Computed values

- K3BP2 in Immm: r²SCAN+rVV10 magnetic moment 0.0 μ_B/atom
- Sr6Pd3P5 in Cm: DFT-r2SCAN magnetic moment 0.0 μ_B/atom
- CaIr2P2 in I4/mmm: DFT-r2SCAN magnetic moment 0.0 μ_B/atom
- SrB6O10 in P1: r²SCAN+rVV10 magnetic moment 0.0 μ_B/atom
- Sr2Pt in R-3m: r²SCAN+rVV10 magnetic moment 0.0 μ_B/atom
- (HF)(NF3) in P21: r²SCAN+rVV10 magnetic moment 0.0 μ_B/atom
- Hg3(SO4)S2 in Cm: rev-vdW-DF2 magnetic moment 0.0 μ_B/atom
- ScRuP in P-62m: DFT-r2SCAN magnetic moment 0.0 μ_B/atom
- Sr(SeCN)2 in C2/c: r²SCAN+rVV10 magnetic moment 0.0 μ_B/atom
- TaRuP in Pnma: DFT-r2SCAN magnetic moment 0.0 μ_B/atom
- ThZrSn in P4/nmm: DFT-r2SCAN magnetic moment 0.0 μ_B/atom
- TiCoBeAl in F-43m: DFT-r2SCAN magnetic moment 0.0 μ_B/atom
- SnTeF6 in Fdd2: DFT-r2SCAN magnetic moment 0.0 μ_B/atom
- NaNbO2 in P63/mmc: DFT-HSE06 magnetic moment 0.0 μ_B/atom
- MgNpO4 in Cmmm: DFT-r2SCAN magnetic moment 0.0 μ_B/atom
- InSiTe3 in C2/m: rev-vdW-DF2 magnetic moment 0.0 μ_B/atom